We ran DFT (r2SCAN) on IrGe<sub>2</sub> [Cmce] and found that its average interband ε₂ between 800 and 2500 nm is 23.
We ran r2SCAN+rVV10 on CsGeBrF<sub>2</sub> [P2<sub>1</sub>/m] and found that its ΔH<sub>f</sub> is -2.18 eV/atom.
When Tl<sub>3</sub>PaPu<sub>2</sub>Te<sub>6</sub> [C2/m] is calculated with r2SCAN+rVV10, the ΔH<sub>f</sub> is -0.97 eV/atom.
We ran DFT (r2SCAN) on SrZr(PO4)2 [P-1] and found that its absolute value of the nuclear quadrupole coupling constant of zirconium is 25.5 MHz and its highest zero-field quadrupole resonance frequency of the Zr nuclei is 7.43 MHz.
When InOF [Fddd] is calculated with DFT (r2SCAN), the electron effective mass m<sub>e</sub>* along the b direction is 0.26 m_e, the electron effective mass along the a axis is 0.27 m_e and the electron mass parallel to the c-axis is 0.28 m_e.
When Y<sub>2</sub>Bi<sub>2</sub>O<sub>7</sub> [Fd-3m] is calculated with DFT (r2SCAN), the Bi atomic magnetic moment μ(Bi) is 0.05 μ_B.
When Sc2SnP [R-3m] is calculated with DFT (r2SCAN) (remark: metallic, and in good metals electrons carry most of the heat), the carrier thermal conductivity LσT at 300 K calculated with PBEsol is 23 W m⁻¹ K⁻¹, the K/G is 1.86, the longitudinal acoustic velocity is 5.49 km s⁻¹, the transverse sound velocity is 3.07 km s⁻¹, the average sound velocity is 3.42 km s⁻¹, the Debye characteristic temperature is 365 K and the theoretical minimum κ<sub>L</sub> is 0.83 W m⁻¹ K⁻¹.
When Cr2PaIO8 [Cmmm] is calculated with hybrid DFT (HSE06), the calculated energy band gap is 2.61 eV.
When LaSn [Cmcm] is calculated with DFT (r2SCAN), the second-order elastic constant C<sub>44</sub> is 17.9 GPa, the second-order elastic constant C<sub>55</sub> is 65.0 GPa and the second-order elastic constant C<sub>66</sub> is 29.0 GPa.
When Ca5Al2Sb [I4/mcm] is calculated with DFT (r2SCAN), the NN Al–Al separation is 2.62 Å, the shortest Ca–Al distance is 3.17 Å and the shortest Ca–Sb distance is 3.42 Å.
When RaFeOsO<sub>6</sub> [P312] is calculated with r2SCAN+U, the per-atom electron population of the occupied Fe(3d) states is 5.6, the barycentre of the filled part of the Fe 3d band referenced to the valence band edge E<sub>v</sub> is -6.20 eV, the per-atom electron population of the occupied Os(5d) states is 4.8, the barycentre of the filled part of the Os 5d band referenced to the valence band edge E<sub>v</sub> is -6.12 eV, the per-atom electron population of the occupied O(2p) states is 4.9 and the barycentre of the filled part of the O 2p band referenced to the valence band edge E<sub>v</sub> is -3.61 eV.
We ran r2SCAN+rVV10 on Ga2Br2Cl [P-1] and found that its electron effective mass at 7° from [10−1] is 0.37 m_e, its m<sub>e</sub>* at 8° from the (010) plane normal is 1.3 m_e and its electron effective mass at 12° from [101] is 2.0 m_e.
When Sr2CuAg3Sn4 [P-4m2] is calculated with DFT (r2SCAN), the reflection dip wavelength λ<sub>dip</sub> is 520 nm and the R<sub>min</sub> at the reflectivity dip is 33 %.
We ran r2SCAN+rVV10 on C10H14N2O6 [C2] and found that its per-atom electron population of the occupied C(2p) states is 2.5, its barycentre of the filled part of the C 2p band referenced to the valence band edge E<sub>v</sub> is -5.58 eV, its per-atom electron population of the occupied H(1s) states is 0.6, its barycentre of the filled part of the H 1s band referenced to the valence band edge E<sub>v</sub> is -5.66 eV, its per-atom electron population of the occupied O(2p) states is 4.7 and its barycentre of the filled part of the O 2p band referenced to the valence band edge E<sub>v</sub> is -3.61 eV.
We ran r2SCAN+rVV10 on Fr<sub>5</sub>HI<sub>4</sub> [I4] and found that its average volume per atom is 54.7 Å³/atom.
We ran DFT (r2SCAN) on Y<sub>4</sub>CuIn [P2<sub>1</sub>/m] and found that its R at λ = 450 nm is 45 %, its R at λ = 550 nm is 52 %, its R at λ = 633 nm is 53 % and its R at λ = 650 nm is 53 %.